According to HSE06-D3(BJ)//r2SCAN+rVV10, the etch step (*O)Si(CH3)3 + HF(g) + NH3(g) → *OH + NH3(g) + SiF(CH3)3(g) (HF breaking the last Si-O back bond, with NH3 as the proton's relay) on OH-terminated SiO2(101) (α-cristobalite, single silanols, 4.9 OH nm⁻²) (in-plane cell area of 1.63 nm²) (remark: r2SCAN+rVV10 missed its lab check on barriers; a higher saddle may lie on the way; a lower path may exist; other bonds change too; the saddle covers only a later part of the step) has an activation barrier (from the adsorbed state) of 1.32 eV, a transition-state energy (relative to the separated reactants) of -0.21 eV and an overall barrier (largest rise from any state to a later one, desorption included) of 1.58 eV. At the RPBE//r2SCAN+rVV10 level, the etch step (*Si)2(*SiF)Si• + COF2(g) → (*Si)2(*SiF)SiF + COF(g) (the dangling bond taking F from COF2) on Si(100)-(2×1) passivated with one F per dimer atom (two per dimer) (cell area 1.18 nm²) (remark: r2SCAN+rVV10 missed its lab check on barriers; semilocal DFT tends to lower or remove radicals' barriers) shows an activation barrier (from the adsorbed state) of 1.11 eV, a transition-state energy (relative to the separated reactants) of 1.27 eV, a reverse barrier (from the adsorbed products) of 1.42 eV and an overall barrier (largest rise from any state to a later one, desorption included) of 1.27 eV.